Q: What does r2SCAN give for Os2Al (space group I4/mmm)?
A: The density is 16.49 g cm⁻³, the energy relative to competing phases is 170 meV per atom, the E_coh per atom is 6.76 eV atom⁻¹ and the electronic DOS g(E_F) is 0.75 per eV per atom.

Task: estimate the r2SCAN result for LiAgIn2Te4 (space group P-42c).
Answer: ΔH_f -0.57 eV atom⁻¹

Q: What does r2SCAN, on the structure from HSEsol give for Sn5S2I6 (space group C2/m)?
A: The optical relative permittivity at the r²SCAN level is 8.33.

Task: estimate the the Wannier-Mott model (on r2SCAN's masses and permittivity) result for MoSi2N4 (space group P63/mmc).
Answer: calculated E_b of the optical-gap exciton 0.13 eV

Q: What does HSE06 give for Li5CdSnSb (space group R3m)?
A: The calculated E_g (direct) is 1.22 eV.

Task: estimate the r2SCAN result for melanothallite (Cu2OCl2).
Answer: density 4.03 g cm⁻³, energy relative to competing phases 3 meV per atom and E_coh per atom 3.40 eV atom⁻¹
Measurements on it find a density of 4080 kg/m³.

Task: estimate the r2SCAN result for Sr2CdN2 (space group I4/mmm) (no spin).
Answer: B_0 69 GPa

Q: What does r2SCAN give for YTaNb3N5 (space group R-3m)?
A: The ΔH_f is -1.41 eV atom⁻¹.

Q: What does r2SCAN give for Y6NiAl2 (space group Cm)?
A: The ΔH_f is -0.29 eV atom⁻¹.

Q: What does r2SCAN give for BaNiC2 (space group P4/nmm)?
A: The shear modulus is 23 GPa and the Young's modulus is 61 GPa.

Q: What does HSE06 give for GaGeTe2 (space group P3m1)?
A: The calculated VBM–CBM gap is 0.09 eV.

Q: What does r2SCAN+U give for NiCoPt2O6 (space group Cmmm)?
A: The site magnetic moment (max.) is 2.63 Bohr magnetons, the magnetisation μ_0M is 0.00 T and the energy gain of the FM state over the most stable alternative spin configuration is -4 meV per magnetic atom.